Calculated properties

CH2NH2* → CH2* + NH2* on Ru(0001) by harmonic transition-state theory on optB88-vdW//rev-vdW-DF2 (remark: the same calculation in rev-vdW-DF2 missed its lab check on barriers) -> lg(k_fwd/s⁻¹) at 200 °C 3.2, lg(k_fwd/s⁻¹) at 300 °C 5.2, lg(k_fwd/s⁻¹) at 400 °C 6.6, log10 of the reverse rate coefficient in s⁻¹ per surface site at 300 °C, for unit coverages of the reacting species 0.4